Compound; Space group; Case; Method; Result
Cu2CaSnSe3S; Cm; -; HSE03; computed lowest direct band-gap energy E_dir 1.407 eV
monoclinic RbKO2; C2/c; uniaxial [001] strain of +0.75%; HSE06; "computed lowest direct band-gap energy E_dir 3.718 eV; E_strained − E_unstrained 0.117 meV atom⁻¹; σ_uniaxial (tensile > 0) 0.242 GPa"